First-principles data

Calculations on the neutral V(Te) defect (next to 2 Cd and 2 Zn) in orthorhombic CdZn2Te3 (space group #20) (24-atom cell) with DFT (PBEsol) yield a calculated maximum gap around the Fermi energy of 1.362 eV and a calculated ε(lowest unoccupied) − ε(highest occupied) of 1.362 eV.
With r2SCAN+rVV10, we obtain for the neutral Al(i) defect in trigonal TlMnAlF6 (space group #149) (27-atom cell) a calculated maximum gap around the Fermi energy of 1.269 eV and a calculated ε(lowest unoccupied) − ε(highest occupied) of 1.040 eV.
Calculations on tetragonal MgAl2GeN4 (space group #121) with hybrid DFT (HSE06) yield a calculated maximum gap around the Fermi energy of 4.714 eV and a calculated ε(lowest unoccupied) − ε(highest occupied) of 4.714 eV.
With DD-r2SCANH, we obtain for the neutral V(O) defect (next to 1 Sb) in monoclinic USb2O6 (space group #12) (36-atom cell) (remark: doubtful) a calculated maximum gap around the Fermi energy of 1.631 eV.
With r2SCAN+rVV10, we obtain for Sn substituting for Se in wurtzite ZnSe (space group P63mc) (1 in 18) a calculated maximum gap around the Fermi energy of 0.312 eV and a calculated ε(lowest unoccupied) − ε(highest occupied) of 0.243 eV. In the lab, undoped ZnSe (wurtzite, P63mc) shows a band gap of 2.8 eV.
Calculations on the Pt(Si) defect in tetragonal Ba3SiO5 (space group #140) (1 in 4) with mBEEF yield a calculated maximum gap around the Fermi energy of 1.852 eV and a calculated ε(lowest unoccupied) − ε(highest occupied) of 0.473 eV.
Calculations on tetragonal ordered Cd0.25Hg0.375Zn0.375S (space group #81) with PBEsol+D3(BJ) yield a calculated maximum gap around the Fermi energy of 0.632 eV and a calculated ε(lowest unoccupied) − ε(highest occupied) of 0.632 eV.
With hybrid DFT (HSE06), we obtain for the Si(As) defect in tetragonal ordered CsSrP0.5As0.5 (space group #99) (12.5% Si) a calculated maximum gap around the Fermi energy of 0.941 eV, a calculated ε(lowest unoccupied) − ε(highest occupied) of 0.941 eV and a total spin moment per cell of 1 μ_B.